Calculated properties

wurtzite GaN in P63mc, Be on Ga's site next to a vacancy of N, charge +1, spin 1/2, about C3v symmetry, nucleus: Ga with 4 N at 1.93 to 1.98 Å, 3.08 Å from the atom with the most spin, mean of 6 alike
functional: DD-PBE0 on HSE06 geometries
remark: this charge is never the stable one
⁶⁹Ga quadrupolar coupling constant CQ: 10.0 MHz
atomic spin population (Voronoi partitioning): 0.004 electrons